First-principles data

We ran MACE-MPA-0 (machine-learned potential) on Au3SbO4 [#218] (remark: without LO-TO splitting) and found that its highest Γ-point phonon frequency is 539 cm^-1.
When NbMo3Se6Te2 [#156] (+1.6% biaxial strain in the (0001) plane, other dimensions held) is calculated with r²SCAN+D3(BJ), the energy relative to the unstrained structure is 6.697 meV per atom and the average in-plane stress (tensile positive) is 3.071 GPa.
We ran RS-DDH on Ca3In2O6 [#139] (at 6 GPa) and found that its calculated Eg is 3.26 eV.
We ran DFT-HSE06 on BaGa2B2O7 [#63] (-4.5% biaxial strain in the (001) plane, other dimensions held) and found that its calculated minimum vertical band gap is 6.361 eV, its energy relative to the unstrained structure is 45.41 meV per atom and its average in-plane stress (tensile positive) is -13.87 GPa.
When gold(I) cyanide [#183] is calculated with PBEsol+D3(BJ) (remark: doubtful: it relaxed to a cell whose proportions differ from the given one's by over 8%), the volume is 15.2 Å3/atom.
When Sb2STe2 [#10] (+2% uniaxial strain along [010], other dimensions held) is calculated with PET-MAD-S 1.6+D3(BJ) (machine-learned potential), the energy relative to the unstrained structure is 2.644 meV per atom and the tension-positive uniaxial stress is 1.381 GPa.
When Zn2Ge2AsP2Sb [#1] is calculated with DFT-r2SCAN, the hole effective mass (harmonic mean over directions) is 0.140 m0.
When Ti2AuAg [#139] is calculated with MACE-MPA-0 (machine-learned potential), the bulk modulus is 125 GPa.
We ran DFT-PBEsol on Cd2SnCuO4 [#44] and found that its formation energy from the elements is -0.84 eV/atom.
When Ba5Bi2OSe [#123] is calculated with MACE-MPA-0 (machine-learned potential), the formation energy from the elements is -1.54 eV/atom.
When NaH6PO6 [#19] (at 5 GPa) is calculated with DFT-PBEsol, the lowest zone-center optical phonon frequency (negative if imaginary) is 69.91 cm^-1, the direction-averaged optical dielectric constant is 2.438 and the orientationally averaged refractive index in the long-wavelength limit is 1.561. Experimentally, NaH6PO6 (orthorhombic, P212121) at ambient pressure has a refractive index of 1.4629 (single listed value).
When rock-salt lanthanum antimonide is calculated with BEEF-vdW, the mean density of states in a window of roughly ±0.2 eV centred on EF is 0.105 states/eV per atom and the ΔE relative to P4/mmm is -250.8 meV per atom.
We ran DFT-r2SCAN on Hf2Ag [#65] and found that its volume is 20.1 Å3/atom.
When NbRhAl5 [P4/mmm] is calculated with PET-OMAD-S (machine-learned potential), the bulk modulus is 124 GPa.
When BaFeS2O8 [P-3m1] (-1.5% uniaxial strain along [0001]) is calculated with DFT-HSE06, the calculated Eg is 3.87 eV.
We ran DFT-PBEsol on HfAl2F8 [#12] (-2% biaxial strain in the (010) plane) and found that its volume is 13.2 Å3/atom.